Compound; Space group; Theory; Position of the reflectivity dip [nm]; dip reflectance [%]
W2RuIr; Pmma; r²SCAN; 570; 57
C1 Sn1 Ta1 Ti1; P-6m2, No. 187; r²SCAN; 550; 43
Ba2 Bi1 S3; Immm, No. 71; r2SCAN+rVV10; 430; 21
Ca2Ir3Al9; Cmcm; r²SCAN; 580; 29
Fe3 Ge1 V2; P63/mmc, No. 194; r²SCAN; 440; 52
Ba1 Pd2 Sb1; Pmmn, No. 59; r2SCAN+rVV10; 400; 28
Pd4InAl3; R-3m; r²SCAN; 530; 26
CaLaAg4; F-43m; r²SCAN; 420; 35